| formula | space group | system | expt. | method | remark | electron affinity [eV] |
|---|---|---|---|---|---|---|
| ordered Hg0.2Zn0.8Te (100) surface | Imm2, No. 44 | 8.7 Å thick film | - | DFT-LDA | - | 3.79 |
| Ag2CdSiSSe3 | Cm | (010) surface, 12.2 Å film | - | r2SCAN meta-GGA | - | 4.47 |
| Sb6Se4Te5 | C2/m, No. 12 | 2D sheet, layer count 1 | - | TASK | - | 4.04 |
| BeHg3S4 (beryllium mercury sulfide) | I-42m, No. 121 | (100)-oriented surface, 5.6 Å thick film | - | r2SCAN+D3(BJ) | - | 5.00 |
| Li2O | - | (311) film, about 14 Å thick | - | r2SCAN meta-GGA | - | 1.22 |
| Ca2AuO2Br (11-20) surface | R-3m, No. 166 | 3.8 Å thick film | - | WC | - | 1.29 |
| CaS2C2O6F6 | R-3, No. 148 | 2D sheet, layer count 1 | - | HSEsol | - | 0.82 |
| Ca2AlBiO6 (calcium aluminum bismuth oxide) | P2_1/c, No. 14 | (010)-oriented surface, 11.1 Å thick film | - | DFT (PBEsol) | - | 5.33 |
| HgP2 | P43212 | (001) surface, 9.8 Å film | - | DFT (PBEsol) | - | 3.61 |
| perovskite LuGaO3 | Pnma | (100) surface, 11.0 Å film | - | r2SCAN+D4 | - | 3.34 |
| YMoN3 (yttrium molybdenum nitride) | C2/c, No. 15 | (001)-oriented surface, 8.6 Å thick film | - | DFT (PBEsol) | - | 4.35 |
| gallium phosphide (001) surface | P4_2/mnm, No. 136 | 3.8 Å thick film | GaP (cubic, F-43m): electron affinity = 4 eV | DFT (PBEsol) | - | 3.74 |
| bismuth selenobromide | P6_3mc, No. 186 | 2D sheet, layer count 1 | - | rev-vdW-DF2 | doubtful | 5.11 |
| KBiSSe (11-20) surface | R3m, No. 160 | 4.2 Å thick film | - | r2SCAN+rVV10 | - | 2.14 |
| SrHOBr (11-20) surface | P6_3mc, No. 186 | 6.2 Å thick film | - | r2SCAN+D3(BJ) | - | 1.39 |
| Cd4HgSeTe4 (100) surface | Imm2, No. 44 | 6.8 Å thick film | - | DFT (PBEsol) | - | 3.94 |
| AcZnAsO (100) surface | P4/nmm, No. 129 | 8.3 Å thick film | - | rSCAN | - | 2.40 |
| HNiOCl (11-20) surface | P6_3mc, No. 186 | 5.0 Å thick film | - | r2SCAN meta-GGA | - | 5.09 |
| Mg2CdSe2Te (100) surface | Cmc2_1, No. 36 | 6.5 Å thick film | - | HLE16 | - | 3.80 |
| silicon ditelluride | - | neutral vacant Si site (VSi) in a sheet, 24-site supercell | - | DFT (PBEsol) | doubtful: it relaxed to a cell whose proportions differ from the given one's by over 8% | 3.84 |
| ScGeBiTe4 | - | 2D sheet | - | DFT (PBEsol) | doubtful | 4.80 |
| Na2UO4 | Pbam | (100) surface, 11.4 Å film | - | r2SCAN+D3(BJ) | - | 4.15 |
| ordered GaSe0.5S0.5 | Pm, No. 6 | 2D sheet, layer count 1 | - | HSE12s | - | 3.52 |
| MgZn2Se2Te (010) surface | Cm, No. 8 | 6.2 Å thick film | - | DFT-LDA | - | 3.87 |
| TlCdSbCl6 (11-20) surface | P312, No. 149 | 3.4 Å thick film | - | TASK | - | 3.83 |
| Pb3Sn2STe4 (11-20) surface | R3m, No. 160 | 6.7 Å thick film | - | r2SCAN meta-GGA | - | 3.97 |
| MgCuInTe3 (magnesium copper indium telluride) | Cm, No. 8 | (010)-oriented surface, 4.4 Å thick film | - | HSE03 | - | 3.41 |
| zinc tantalate (100) surface | Imm2, No. 44 | 5.6 Å thick film | - | HISS | - | 2.38 |
| CdGeBr4 | C2/m, No. 12 | 2D sheet, 2L | - | N12 | - | 3.71 |
| CaThBr6 (calcium thorium bromide) | Pmma, No. 51 | 2D sheet, layer count 1 | - | r2SCAN+rVV10 | doubtful: a label or description may not fit the structure that was computed | 4.14 |
| Cs2GeCl4Br2 (101) surface | I4/mmm, No. 139 | 11.9 Å thick film | - | DFT (PBEsol) | - | 4.53 |
| In3Ga2As4Sb | Cm | (010) surface, 4.2 Å film | - | DFT (PBEsol) | - | 3.66 |